| formula | space group | case | functional | remark | result |
|---|---|---|---|---|---|
| a-InGaZnO4 | - | O atom (bonded to 1 In, 1 Ga and 1 Zn; 2.93 Å from the defect) at an O vacancy (charge +2; the missing O was bonded to 1 In, 2 Ga and 1 Zn; nearest metals Ga at 2.2 Å, Ga at 2.2 Å, In at 2.3 Å, Zn at 2.7 Å and In at 3.3 Å) | HSE06 on r2SCAN geometries | such values missed their lab check; a learned potential made the glass | C_Q(¹⁷O) 4.14 MHz |
| clean Ge(001)-2×1 | - | reaction C (second layer) + Ge (top layer) → C (top layer) + Ge (second layer) (direct exchange between the top two layers; the two bonded atoms swap places directly, with no adatom or vacancy to help), 2.56 nm² cell | RPBE//r2SCAN+rVV10 | not checked against measurements | activation barrier 1.87 eV; activation energy for the back reaction 1.84 eV |
| free-standing (-111) slab of monoclinic (P21/c) Hf0.5Zr0.5O2 with 8 cation layers | - | bare, with alternating planes of hafnium and zirconium | r2SCAN+rVV10 | this method missed its lab check | percent change in the distance between cation planes 1 and 2 with respect to the bulk (counting from the side with the higher vacuum level) 0.4 %; percent change in the distance between cation planes 2 and 3 with respect to the bulk (counting from the side with the higher vacuum level) 0.1 %; percent change in the distance between cation planes 3 and 4 with respect to the bulk (counting from the side with the higher vacuum level) 0.1 %; percent change in the distance between cation planes 4 and 5 with respect to the bulk (counting from the side with the higher vacuum level) 0.1 %; percent change in the distance between cation planes 5 and 6 with respect to the bulk (counting from the side with the higher vacuum level) 0.1 %; percent change in the distance between cation planes 6 and 7 with respect to the bulk (counting from the side with the higher vacuum level) 0.1 % |
| AlN in the wurtzite structure with 2.08% C and 2.08% O anion substitution | - | fully relaxed Al48CN46O supercell, single-domain | HSE06 hybrid DFT | not checked against measurements | stiffness coefficient C11 404 GPa; stiffness coefficient C12 142 GPa; stiffness coefficient C13 107 GPa; stiffness coefficient C33 358 GPa; stiffness coefficient C44 122 GPa |
| hydroxylated m-ZrO2(-111) with 4.5 bridging OH/nm² | - | tetrakis(ethylmethylamido)hafnium adsorbed, 1.33 nm² surface unit cell | HSE06-D3(BJ)//r2SCAN+rVV10 | not checked against measurements; includes a rearrangement of the surface | molecular adsorption energy (negative if bound) -2.65 eV |
| In-Zn-O in the amorphous phase (In:Zn at. ratio 1:2) | - | In atom (bonded to 5 O; 3.16 Å from the defect) at an O vacancy holding one H (charge +1; as H on metal; the missing O was bonded to 1 In and 2 Zn; nearest metals Zn at 1.9 Å, In at 2.0 Å, Zn at 2.0 Å, In at 3.2 Å and Zn at 3.3 Å) | r2SCAN meta-GGA | such values missed their lab check, which had only other elements; a learned potential made the glass | QCC C_Q for In-115 309 MHz; η (EFG) 0.47 |
| gas-phase dissociative ionization e⁻ + Zr(OtBu) → Zr + OtBu⁺ (rearranged) + 2 e⁻ | - | - | PBE0-D3(BJ)//ωB97X-D3(BJ) | not checked against measurements; an atom's spin-orbit lowering may be too small | thermodynamic energy threshold E_thr at 0 K 10.77 eV |
| In-Zn-O in the amorphous phase (In:Zn at. ratio 1:1) | - | O atom (bonded to 2 In and 2 Zn; 3.98 Å from the defect) at an O vacancy holding two H (charge 0; as two H on metals; the missing O was bonded to 4 In; nearest metals In at 2.1 Å, In at 2.2 Å, In at 2.2 Å, In at 2.3 Å and Zn at 3.5 Å) | r2SCAN meta-GGA | not checked against measurements; a learned potential made the glass; with the core hole its sign may differ | initial-state O 1s core-level binding energy shift relative to the O average in the defect-free film 0.04 eV; initial-state O 1s core-level shift (CLS) from the same atom's binding energy in the pristine structure -0.08 eV |
| loss of one H atom from adsorbed BH2OH to the Mo(321) surface, leaving BHOH* and H* | - | - | optB88-vdW//rev-vdW-DF2 | the same calculation in rev-vdW-DF2 missed its lab check | E_a from the adsorbed reactant 0.30 eV; transition-state energy relative to the gas-phase reactant -1.66 eV |
| gas-phase reaction SiH2Me2 + HF → SiH2MeF + CH4 | - | - | PBE0-D3(BJ) | - | magnitude of the imaginary vibrational frequency at the first-order saddle point 960 cm-1; length of the F-H bond being cleaved at the first-order saddle point 1.220 angstrom; length of the Si-C bond being cleaved at the first-order saddle point 2.136 angstrom; TS C-H bond distance (bond being made) 1.309 angstrom; TS Si-F bond distance (bond being made) 1.994 angstrom |
| F dopant at the O site of amorphous In-Ga-O with cation ratio In:Ga = 1:5 | - | in place of an O atom that had two Ga neighbors at 1.82 and 1.85 Å and one In neighbor at 2.13 Å | HISS | a learned potential made the glass; not checked against measurements; one site in one model | reaction energy for filling the oxygen vacancy with ½F2 (charge state 0 → +1, Fermi level at the CBM, negative if favorable) -4.01 eV; reaction energy for filling the oxygen vacancy with ½F2 (charge state +2 → +1, Fermi level at the CBM, negative if favorable) -6.61 eV |
| aluminum | Fm-3m | free-standing 0.69 nm thick (111) film, 3 layers of atoms, upper face decorated with ordered chlorine adatoms (7.3 nm⁻²), J ∥ [10-1], T = 300 K | RPBE on rescaled r2SCAN geometries | not checked against measurements; partly reconstructed from the ideal cut; the adsorbed atoms are so close that they probably repel and overlap | width-normalized ballistic conductance at ΔE_F = -0.2 eV 12.7 G₀/nm; width-normalized ballistic conductance at ΔE_F = -0.1 eV 13.0 G₀/nm; width-normalized ballistic conductance at ΔE_F = +0.1 eV 13.7 G₀/nm; width-normalized ballistic conductance at ΔE_F = +0.2 eV 13.8 G₀/nm |